Computed values

gallium zinc oxide (amorphous, 1 Ga per 5 Zn), O atom (bonded to 1 Ga and 3 Zn; 3.58 Å from the defect) at an O vacancy (charge 0; the missing O was bonded to 1 Ga and 2 Zn; nearest metals Ga at 1.6 Å, Zn at 1.6 Å, Zn at 1.7 Å, Zn at 3.2 Å and Ga at 3.3 Å) by HSE06 on r²SCAN geometries (remark: such values missed their lab check; a learned potential made the glass) => quadrupole coupling C_Q of ¹⁷O 4.14 MHz
low-density a-InGaZnO₄ (ρ = 5.24 g/cm³), O atom (bonded to 1 In and 2 Ga; 2.79 Å from the defect) at an O vacancy (charge +2; the missing O was bonded to 2 Ga and 1 Zn; nearest metals Zn at 2.8 Å, Ga at 3.0 Å, Ga at 3.1 Å, Ga at 3.1 Å and Zn at 3.1 Å) by LAK on r²SCAN geometries (remark: such values missed their lab check; a learned potential made the glass; includes a lasting rearrangement of the glass) => quadrupole coupling C_Q of ¹⁷O 5.36 MHz
an O vacancy holding one H in amorphous In-Ga-Zn oxide (In:Ga:Zn = 1:1:4), charge 0, with H bonded to Zn at 1.71 Å, Zn at 1.75 Å, In at 2.30 Å, and 2.82 Å from the nearest O by DFT-r2SCAN (remark: a learned potential made the glass) => Bader charge of H -0.46 e
isolated Co⁰–Ag⁰ atom pair, energy: CM frame, scattering: classical, potential: repulsive part, state: lowest found by scalar-relativistic r²SCAN (remark: not checked against measurements) => momentum-transfer cross section (at 100 eV) 4.11 Å², momentum-transfer cross section (at 300 eV) 2.55 Å², momentum-transfer cross section (at 1000 eV) 1.40 Å², momentum-transfer cross section (at 3000 eV) 0.765 Å²
(2×1) phase of Cl-covered Si(001), band of the Ge-Cl stretch of Cl bonded to Ge (one mode per cell) at the reacting site before the step SiCl2(g) + Cl* → SiCl3* (at a surface Ge atom next to Si), simulation cell of 2.4 nm² by DFT-PBEsol (remark: not checked against measurements; rough, from few k-points) => infrared intensity (per cell, summed over both in-plane directions) 16 km/mol
clean (111) facet of Cu, reaction Ru(tmm)(CO)3 → Ru(tmm)(CO)2* + CO* (Ru(tmm)(CO)3 = tricarbonyl(trimethylenemethane)ruthenium) at a full inhibitor layer of ethanol (bound by EtOH → C2H5O* + ½ H2; 4.7 per nm²), less one molecule per cell,, supercell area of 1.48 nm² by r²SCAN+rVV10 (remark: not checked against measurements; the inhibitors move aside, over an unknown barrier; the top may be a constrained point on the way into the layer) => transition-state energy (relative to the separated reactants) 0.31 eV, shift of the transition-state energy by the inhibitor (inhibited less uninhibited surface, each at its best site) 1.07 eV
the aqueous equilibrium [Ga(H2O)6]³⁺ + HS⁻ ⇌ [Ga(HS)(H2O)5]²⁺ + H2O, ligand, in any protonation state: sulfide by r²SCAN-D4/SMD//B3LYP-D4 with no outer waters (remark: the same calculation in ωB97M-V/SMD missed its lab check; the method's mean absolute error on like measurements is 8.8 log units) => log10 of the binding constant at 25 °C 18.1
oxygen vacancy (V_O) in a-Ga₂O₃, number of atoms: 180, sample index: 2 by DD-PBE0 (remark: a learned potential made the glass; not checked against measurements) => transition level below conduction band (+2/0, between each charge's most stable site) 0.84 eV
H⁺ dissociation from aqueous [WO₂(C₃H₂O₄)(OH)(H₂O)]⁻ to form [WO₂(C₃H₂O₄)(OH)₂]²⁻, ligand, in any protonation state: malonate by r²SCAN-D4/SMD//B3LYP-D4 with 12 explicit outer waters (remark: the same calculation in ωB97M-V/SMD missed its lab check; the method's mean absolute error on like measurements is 2.6 log units) => pKa at 25 °C 2.4
zinc- and titanium-codoped wurtzite GaN, with 25% and 25% of cation sites occupied, respectively, stress-free, Ga₂₄Zn₁₂Ti₁₂N₄₈ SQS supercell, one configuration by r²SCAN+rVV10 (remark: not checked against measurements) => longitudinal sound speed along c at open circuit 7.39 km/s
fluorine-terminated rutile SnO₂(110) (terminal F: 4.7 nm⁻², bridging F: 4.7 nm⁻²) after O → 2 F substitution at 2.3 sites/nm², reaction O(surface) + 2 HF(g) → 2 F(surface) + H2O(g), cell area 1.29 nm² by r²SCAN+rVV10 (remark: not checked against measurements; a rebuilt layer, which a real surface needn't reach; sensitive to the slab's thickness) => mean reaction energy (from zero up to this coverage) -0.23 eV, mean reaction energy (from 1.6 per nm² up to this coverage) -0.49 eV
amorphous mixed oxide of indium, gallium and zinc in the atomic proportions 3:1:2, O atom (bonded to 2 In and 1 Zn; 3.76 Å from the defect) at interstitial H (charge +1; as a hydroxyl; nearest metals Zn at 2.5 Å, In at 2.5 Å, Zn at 2.7 Å, In at 2.8 Å and Ga at 3.5 Å) by HSE06 on r²SCAN geometries (remark: such values missed their lab check; a learned potential made the glass; includes a lasting rearrangement of the glass) => quadrupole coupling C_Q of ¹⁷O 5.73 MHz
clean (110) facet of W, tricarbonyl(cycloheptatriene)molybdenum adsorbed on a full inhibitor layer of aniline (bound by aniline → C6H6N* + ½ H2; 2.0 per nm²), supercell area of 1.48 nm² by rev-vdW-DF2//r²SCAN+rVV10 (remark: not checked against measurements) => molecular adsorption energy (negative if bound) -0.87 eV
S substituting for Si at the coincidence interface of Si-terminated NiSi2(111) with Si-terminated 3C-SiC(111), one solute atom per 1.13 nm², matched at 9:13 surface cells, rotated by 13.9°, SiC strained by 2.9% and 2.9% by DFT-PBEsol (remark: the same calculation in r2SCAN missed its lab check; an idealized interface, with no sites tried inside the SiC; the conductor would break within itself first) => Rice-Wang change in the work of separation per solute atom (negative if embrittling) (solute on the NiSi2 fracture surface) -0.42 eV
bare β-Si3N4(0001), etch step CF3I(g) → CF2 (on 1 N) + F (on 1 Si) + I (on 1 Si) (CF3I breaking its C-I bond), 1.50 nm² cell by r²SCAN+rVV10 (remark: the surface is metastable, as it has a lower form; charges from the smooth valence density) => total Bader charge of the atoms that came from the gas (at the transition state) -0.15 e, total Bader charge of the atoms that came from the gas (with the products adsorbed) -0.36 e
methylated a-SiO₂ slab modeling SiOCH, bearing 2.8 Si-CH₃ groups and 1.4 OH groups per nm², reaction O-H* + SiH(NMe2)3 → O-Si(NMe2)3* + H2 (SiH(NMe2)3 = tris(dimethylamino)silane), at a gas pressure of 10 Pa, in a 1.45 nm² simulation cell by transition-state theory on HSE06-D3(BJ)//r²SCAN+rVV10 (remark: r2SCAN+rVV10 missed its lab check on sticking probabilities; one patch of a glass that a learned potential made; the slab may have a lower form; with estimated vibrations) => log10 of the rate constant of the reaction from the adsorbed state in s⁻¹ (250 °C) -6.2
gas-phase dissociation PhCF3 → C7H5F2 (SMILES F[C](F)c1ccccc1) + F, parent molecule: trifluoromethylbenzene by r²SCAN-D4//ωB97X-D3(BJ) (remark: not checked against measurements) => bond dissociation energy at 0 K 4.85 eV
the reaction 5/2 Mo(s) + CO(g) → Mo2C(s) + 1/2 MoO2(s) by r²SCAN+rVV10//rev-vdW-DF2 (remark: not checked against measurements) => electronic reaction energy -3.11 eV, reaction free energy with each gas at 1 bar (200 °C) -2.20 eV, reaction free energy with each gas at 1 bar (300 °C) -2.02 eV, reaction free energy with each gas at 1 bar (400 °C) -1.84 eV
gaseous TaMe, name: methyltantalum by ωB97X-D3(BJ) => Ta-C distance 2.093 Å
reaction chd* → cyclo[CH2CHCHCHCHCH]* + H* on Si-terminated C54-TiSi2(111), chd: 1,3-cyclohexadiene by r²SCAN+rVV10//rev-vdW-DF2 (remark: the same calculation in rev-vdW-DF2 missed its lab check) => activation barrier from the adsorbed reactant 0.77 eV, energy of the transition state relative to the gas-phase reactant -0.14 eV
CH₂CO on the Si-terminated IrSi(011) surface (axes b < a < c) by RPBE//rev-vdW-DF2 (remark: the same calculation in rev-vdW-DF2 missed its lab check on binding energies) => harmonic free energy of adsorption at 10 Pa (200 °C) 0.19 eV, harmonic free energy of adsorption at 10 Pa (300 °C) 0.48 eV, harmonic free energy of adsorption at 10 Pa (400 °C) 0.77 eV
Σ43 (556)[1-10] symmetric tilt grain boundary in bcc Mo by r²SCAN + Landauer transport (remark: this method missed its lab check; may not be converged) => specific resistance 0.703 fΩ m², mean electron reflection probability 45.9 %, Landauer conductance per area 0.6538 ×10¹⁵ S/m²
otherwise H-covered Si(001)-2×1, with one Ge atom in the nearest like top site that isn't bonded to the site, reaction SiH2Cl2(g) → SiH2Cl* + Cl* (dissociative adsorption) at the two atoms of one dimer (bare Si and bare Si), 2.36 nm² cell by transition-state theory on HSE06-D3(BJ)//r²SCAN+rVV10 with a CCSD(T) cluster correction (remark: r2SCAN+rVV10 missed its lab check on barriers) => log10 of the rate constant of crossing the barrier in s⁻¹ (from the adsorbed state, 800 °C) 11.3, log10 of the rate constant of crossing the barrier in s⁻¹ (from the adsorbed state, 1000 °C) 11.4
gas-phase reaction SbCl2Br → SbCl2 + Br by a collision-limit estimate on CCSD(T)//PBE0-D3(BJ) (remark: not checked against measurements) => log10 of an upper bound on the high-pressure rate constant in s⁻¹ (200 °C) -13.2, log10 of an upper bound on the high-pressure rate constant in s⁻¹ (300 °C) -8.1, log10 of an upper bound on the high-pressure rate constant in s⁻¹ (400 °C) -4.5
gas-phase dissociative ionization e⁻ + AlH(OMe)2 → Al(OMe)2 + H⁺ + 2 e⁻ by ωB97M-V//ωB97X-D3(BJ) (remark: not checked against measurements) => thermochemical threshold energy at 0 K 17.21 eV
surface step NH₃* + F* → NH₂* + HF* on the (0001) face of ruthenium by optB88-vdW//rev-vdW-DF2 (remark: not checked against measurements) => reaction energy (each species adsorbed separately) 0.66 eV
SiO2 on Si(001) under 1.5% biaxial tension, Si atom (bonded to 3 Si at 2.31 to 2.40 Å; 0.0 Å from the defect's centre; 0.7 Å into the Si from the interface) at a Si dangling bond (backed by three Si, a centre of the Pb family) (charge -1; 0.7 Å into the Si from the interface) in a stack by DFT-HSE06 (remark: one small model of the interface) => intrinsic-atomic-orbital (IAO) charge of Si (ground state) -0.33 e
polar orthorhombic (Pca21) HfO2 with La on 6.25% of the cation sites, Sc on 6.25% of the cation sites and compensating vacancies on 3.12% of the O sites, stress-free, one quasi-random Hf28La2Sc2O62 cell by DFT-r2SCAN (remark: not checked against measurements) => lattice constant a 5.266 Å, lattice constant b 5.048 Å, lattice constant c 5.111 Å
Rh(CH₂CHCH₂)₂(CH₂CHCH) on the mixed aluminum/rhodium-terminated RhAl (110) surface by rev-vdW-DF2 => net Bader charge on the adsorbate -1.43 e, work function change on adsorption (one adsorbate per 1.77 nm²) -0.65 eV, highest harmonic wavenumber of the adsorbate 3072 cm-1
adsorbed Cl atom on suspended monolayer GeS with the puckered, black-phosphorus-like structure by r²SCAN+rVV10 (remark: not checked against measurements) => formation energy when neutral (from Cl2 gas) -0.81 eV
reaction (Cp)* → cyclo[CCHCHCHCH]* + H* on Al/Ni-terminated NiAl(110) precovered with 12.8 Al per nm², A = 0.94 nm² by optB88-vdW//rev-vdW-DF2 (remark: the same calculation in rev-vdW-DF2 missed its lab check on clean surfaces' barriers) => reverse activation barrier from the separately adsorbed products 1.15 eV, energy of the transition state less that on the clean surface, both relative to the gas 0.27 eV
isolated V⁰–Y⁰ atom pair, pair energy minus the sum of the isolated-atom energies, lowest state found by scalar-relativistic Hartree-Fock (remark: not checked against measurements) => interaction energy (0.6 Å apart) 876.8 eV, interaction energy (0.7 Å apart) 525.2 eV, interaction energy (0.8 Å apart) 316.3 eV, interaction energy (0.9 Å apart) 194.0 eV, interaction energy (1 Å apart) 124.0 eV, interaction energy (1.1 Å apart) 80.32 eV